Computed values

PET-MAD-S 1.6 (machine-learned potential) predicts that Ge6 S3 Sn1 Te4 [Cm, monoclinic] (remark: doubtful: it relaxed to a cell whose proportions differ from the given one's by over 8%) has a lowest zone-centre optic mode frequency (negative when imaginary) of 29.87 cm^-1.

PET-OMat-S (machine-learned potential) predicts that K1 S1 Sc1 Se1 [P3m1, trigonal] has a lowest zone-centre optic mode frequency (negative when imaginary) of 80.02 cm^-1.

rVV10 gives Hf1 Mo1 S3 Te1 [P3m1, trigonal] (at 4 gigapascals) a lowest zone-centre optic mode frequency (negative when imaginary) of 30.07 cm^-1.

r2SCAN predicts that Cs1 F6 Rb1 Te1 [P3, trigonal] has a lowest zone-centre optic mode frequency (negative when imaginary) of 42.96 cm^-1, an average electronic part of the relative permittivity of 2.360, a static refractive index n(0) averaged over directions of 1.536 and a double refraction (n_e − n_o) of -0.053.

PBEsol gives Hf2 S1 [P63/mmc, hexagonal] (+2.4% biaxial strain in (10-10), no Poisson relaxation) a lowest zone-centre optic mode frequency (negative when imaginary) of 70.61 cm^-1.

r2SCAN gives Ca1 Cs2 H4 [I4/mmm, tetragonal] a lowest zone-centre optic mode frequency (negative when imaginary) of 49.44 cm^-1, an average electronic part of the relative permittivity of 3.022, a static refractive index n(0) averaged over directions of 1.738 and a double refraction (n_e − n_o) of -0.014.

HSE06 predicts that Ag1 Cl4 Cu3 [I-42m, tetragonal] has a lowest zone-centre optic mode frequency (negative when imaginary) of 35.46 cm^-1.

HSEsol predicts that B1 ZrC (-2% uniaxial strain parallel to [111]) has a lowest zone-centre optic mode frequency (negative when imaginary) of 410.2 cm^-1.

PET-OMat-S (machine-learned potential) predicts that Cu1 Hf1 Ir1 [Cmcm, orthorhombic] ((010) in-plane biaxial strain of +0.8%) has a lowest zone-centre optic mode frequency (negative when imaginary) of 81.24 cm^-1.

MACE-MPA-0 (machine-learned potential) predicts that CdHg2Zn2Se5 [I-4m2] has a lowest zone-centre optic mode frequency (negative when imaginary) of 22.09 cm^-1.

BEEF-vdW gives 1T-ZrTe2 [P-3m1] (+3% uniaxial strain along [11-20]) a lowest zone-centre optic mode frequency (negative when imaginary) of 92.63 cm^-1.

PBEsol gives Pb5Sb2OTe [P4/mmm] a lowest zone-centre optic mode frequency (negative when imaginary) of -101.4 cm^-1.